{"formula": "TiAl7", "sg": "P2/m", "case": "neutral N interstitial, 32-atom cell, Ti-rich", "xc": "MACE-MPA-0 (machine-learned potential)", "ΔEf [eV]": -1.5}
{"formula": "rhombohedral ZnCr2SnO6", "sg": "R3, rhombohedral", "case": "N_O (site 2 of 2), 1 of 24 replaced", "xc": "r²SCAN", "energy of substitution [eV]": 4.1}